2H-CSi (P63mc), ε_biax = +3% in the (0001) plane / EDIP (force field) / energy relative to the unstrained structure 28.24 meV/atom / mean in-plane stress σ∥ (positive = tensile) 14.04 GPa
rock-salt MgSe (Fm-3m), +3.6% shear strain between [110] and [001] / LDA / energy relative to the unstrained structure 3.629 meV/atom / shear stress component 1.647 GPa
B3 BeTe, ε_biax = +1.6% in the (001) plane / LAK / energy relative to the unstrained structure 4.050 meV/atom / mean in-plane stress σ∥ (positive = tensile) 1.694 GPa
B2NP (P-4m2), +1% strain along [001], no Poisson relaxation / LDA / energy relative to the unstrained structure 1.393 meV/atom / longitudinal stress in uniaxial tension (+) or compression (−) 5.157 GPa
O4SiTi (I-4m2), -1.2% uniaxial strain parallel to [110] / PET-OMat-S (machine-learned potential) / energy relative to the unstrained structure 1.059 meV/atom / longitudinal stress in uniaxial tension (+) or compression (−) -2.700 GPa
galena (PbS) (Fm-3m), ε_biax = +3% in the (001) plane / r²SCAN / energy relative to the unstrained structure 19.89 meV/atom / mean in-plane stress σ∥ (positive = tensile) 3.727 GPa
hawleyite (CdS), ε_biax = -2.25% in the (111) plane / Stillinger-Weber (force field) / energy relative to the unstrained structure 11.31 meV/atom / mean in-plane stress σ∥ (positive = tensile) -3.350 GPa
Al3P2Sb (I-4m2), +1.6% biaxial strain in the (001) plane, other dimensions held / PET-OMat-S+D3(BJ) (machine-learned potential) / energy relative to the unstrained structure 5.755 meV/atom / mean in-plane stress σ∥ (positive = tensile) 2.443 GPa
stishovite (O2Si) (P42/mnm), -2.4% uniaxial strain parallel to [110] / BKS (force field) / energy relative to the unstrained structure 9.260 meV/atom / longitudinal stress in uniaxial tension (+) or compression (−) -16.64 GPa
ordered ZnS0.5Te0.5 (R3m), -1.5% strain along [0001], no Poisson relaxation / Stillinger-Weber (force field) / energy relative to the unstrained structure 2.125 meV/atom / longitudinal stress in uniaxial tension (+) or compression (−) -1.881 GPa
ordered Sn0.25Si0.75 (P-4m2), -2.4% strain along [100], no Poisson relaxation / PET-OMat-S (machine-learned potential) / energy relative to the unstrained structure 5.882 meV/atom / longitudinal stress in uniaxial tension (+) or compression (−) -3.349 GPa
ordered Mg0.5Zn0.5O (P3m1), +4.5% strain along [0001], no Poisson relaxation / PET-OMAD-S (machine-learned potential) / energy relative to the unstrained structure 13.18 meV/atom / longitudinal stress in uniaxial tension (+) or compression (−) 7.863 GPa
strontiofluorite (F2Sr), ε_biax = -1.2% in the (001) plane / PBEsol / energy relative to the unstrained structure 2.408 meV/atom / mean in-plane stress σ∥ (positive = tensile) -1.694 GPa
NaO2Tl (R-3m), ε_biax = -3% in the (0001) plane, all other strains zero / PET-MAD-S 1.6 (machine-learned potential) / energy relative to the unstrained structure 20.42 meV/atom / mean in-plane stress σ∥ (positive = tensile) -8.727 GPa
NaNCO (R3m), +2.4% biaxial strain in the (0001) plane, other dimensions held / PBEsol / energy relative to the unstrained structure 1.774 meV/atom / mean in-plane stress σ∥ (positive = tensile) 1.019 GPa
ordered In0.5Al0.5P (P3m1), ε_biax = -4.5% in the (0001) plane, all other strains zero / MACE-MPA-0 (machine-learned potential) / energy relative to the unstrained structure 64.60 meV/atom / mean in-plane stress σ∥ (positive = tensile) -10.59 GPa
Al2NP (R3m), ε_biax = -2.4% in the (0001) plane, all other strains zero / LDA / energy relative to the unstrained structure 15.04 meV/atom / mean in-plane stress σ∥ (positive = tensile) -6.933 GPa
hexagonal B2V, applied [0001]–[11-20] shear of +6.75% / MACE-MPA-0 (machine-learned potential) / energy relative to the unstrained structure 28.88 meV/atom / shear stress component 17.68 GPa
SrGaGeH (P3m1), +1% biaxial strain in the (0001) plane / MS2 / energy relative to the unstrained structure 1.559 meV/atom / mean in-plane stress σ∥ (positive = tensile) 1.542 GPa
B2 MgAg (Pm-3m), +1.6% biaxial strain in the (110) plane / PBE (remark: doubtful) / energy relative to the unstrained structure 3.588 meV/atom
beta-Mg2Si, ε_biax = -1% in the (110) plane / PBEsol / energy relative to the unstrained structure 1.818 meV/atom / mean in-plane stress σ∥ (positive = tensile) -1.374 GPa
famatinite Cu3SbS4 (I-42m), +0.75% shear strain between [110] and [001] / PET-MAD-S 1.6 (machine-learned potential) / energy relative to the unstrained structure 0.171 meV/atom / shear stress component 0.348 GPa
KLaS2 (R-3m), +4.5% biaxial strain in the (0001) plane / PET-OMAD-S (machine-learned potential) / energy relative to the unstrained structure 21.03 meV/atom / mean in-plane stress σ∥ (positive = tensile) 2.374 GPa
rutile SnO2 (P42/mnm), +4.5% biaxial strain in the (001) plane / PET-OMat-S (machine-learned potential) / energy relative to the unstrained structure 36.96 meV/atom / mean in-plane stress σ∥ (positive = tensile) 9.588 GPa